* KNaB2S4 [P-1]: r2SCAN+rVV10 atomic volume 20 Å³/atom
* EuCdPb [#186]: r2SCAN ρ 8.99 g/cc, energy above the lowest-energy combination of other phases -75 meV per atom, atomisation energy per atom 2.59 eV/atom, total DOS at the Fermi energy 0.13 per eV per atom
* BaPb4WO8 [F-43m]: r2SCAN atomic volume 21 Å³/atom
* Li3LaAs2 [P-3m1]: r2SCAN formation enthalpy -1.2 eV/atom
* HgHfSe2 [R-3m]: r2SCAN ρ 7.87 g/cc, energy above the lowest-energy combination of other phases 30 meV per atom, atomisation energy per atom 4.11 eV/atom
* YMgScSe$_{4}$ [#74], gap: own, wavelength: 589, thickness: 500: r2SCAN calculated absorption onset relative to the band gap 0.60 eV, calculated Kane energy E$_{P}$ of the lowest direct interband transition 0.05 eV, refractive index at 589 nm 2.90, refractive-index anisotropy at 589 nm 0.111
* CsBrO$_{3}$ [#160]: r2SCAN0 atomic volume 20 Å³/atom
* SrEuPt$_{2}$P$_{2}$ [#164]: r2SCAN formation enthalpy -1.3 eV/atom
* Na2FeBO4 [Pc]: r2SCAN+U magnetic moment 0.0 μ_B/atom
* PCl9 [C2]: r2SCAN+D4 magnetic moment 0.0 μ_B/atom
* Na3PrS3 [R-3c]: HSE06 (remark: 4f levels left out) calculated smallest direct gap 2.66 eV
* PdIn$_{2}$I$_{8}$ [#12]: HSE06 calculated band gap 1.8 eV
* NaNO$_{3}$ [#9]: r2SCAN B$_{0}$ 26 GPa [experiment: NaNO3 (R-3c): bulk modulus = 26.2 GPa]
* Th3Pt3Bi4 [I-43d]: r2SCAN+rVV10 formation enthalpy -1.0 eV/atom
* Y2O2BrCl [R3m]: G0W0@r2SCAN calculated difference between the direct and fundamental G0W0 band gaps without excitonic effects 0.38 eV
* FeRuPt$_{6}$ [#221]: r2SCAN ρ 18.55 g/cc, energy above the lowest-energy combination of other phases 49 meV per atom, atomisation energy per atom 5.76 eV/atom, total DOS at the Fermi energy 0.83 per eV per atom
* U$_{2}$O$_{3}$Cl$_{4}$ [#12]: r2SCAN+rVV10 largest atomic magnetic moment 0.91 μ_B, volume magnetization μ$_{0M}$ 0.00 T, energy change from FM to the most stable non-FM ordering -10 meV per magnetic atom
* Ag$_{2}$Y$_{2}$MgTe$_{5}$ [#160]: r2SCAN+rVV10 magnetic moment 0.0 μ_B/atom
* ZrTeI [R-3m]: r2SCAN+rVV10 ρ 6.14 g/cc, energy above the lowest-energy combination of other phases 71 meV per atom, atomisation energy per atom 4.34 eV/atom, total DOS at the Fermi energy 0.22 per eV per atom
* TlCu$_{2}$VO$_{4}$ [#114]: r2SCAN atomic volume 16 Å³/atom
* Th$_{4}$IrAs$_{3}$ [#129]: r2SCAN formation enthalpy -1.4 eV/atom
* VCuZn2Ga2 [P4/nmm]: r2SCAN shear modulus 73 GPa, E-modulus 184 GPa
* CsHg$_{4}$Cl$_{5}$ [#12]: r2SCAN+rVV10 formation enthalpy -1.0 eV/atom
* TlVHBr$_{2}$ [#63], transition: Néel: r2SCAN+U+rVV10 fit to orders Curie-Weiss temperature from energy mapping -794 K, width of the magnon spectrum from mapping the energies of magnetic orders onto a spin model 132 meV, magnon velocity v$_{m}$ by energy-mapping analysis 56.5 km/s
* LaNi$_{12}$Be [#226]: r2SCAN+rVV10 (remark: the magnetic order is undecided) magnetic moment 0.5 μ_B/atom
* BaMn$_{3}$O$_{4}$ [#31]: PBE+U formation enthalpy -2.2 eV/atom
* PrMg$_{5}$Pt$_{2}$ [#71]: r2SCAN (remark: 4f moments left out) magnetic moment 0.0 μ_B/atom
* Ac$_{2}$MnTcO$_{6}$ [#53]: r2SCAN largest atomic magnetic moment 3.79 μ_B, volume magnetization μ$_{0M}$ 0.18 T, magnitude of the spin polarisation of the Fermi-level density of states 100 %, energy change from FM to the most stable non-FM ordering -39 meV per magnetic atom
* ThOsCl [P4/nmm]: r2SCAN+rVV10 ρ 11.01 g/cc, atomisation energy per atom 6.42 eV/atom, total DOS at the Fermi energy 0.557 per eV per atom
* CsCuMnS$_{2}$ [#119]: PBE ρ 4.56 g/cc, energy above the lowest-energy combination of other phases 12 meV per atom, atomisation energy per atom 3.63 eV/atom
* HgRu2O6 [P-31m]: r2SCAN formation enthalpy -0.9 eV/atom
* Mg$_{4}$Pd$_{3}$Bi [#123]: PBE formation enthalpy -0.5 eV/atom